compound; space group; method; bulk modulus [GPa]
NaCl-type copper monoxide; -; LDA+U; 227
Be3HgS4; No. 215; PBEsol; 86
Li2Ga2SiS6; No. 9; PBEsol; 34
IrIn4; No. 229; PET-OMat-S (machine-learned potential); 65
Co3NP; No. 63; MACE-MPA-0 (machine-learned potential); 122
MgZn3Se4; No. 8; PET-OMat-S (machine-learned potential); 53
CaMg5GaSn; No. 15; PET-MAD-S 1.6 (machine-learned potential); 40
CsK5P2; No. 156; PET-OMAD-S (machine-learned potential); 14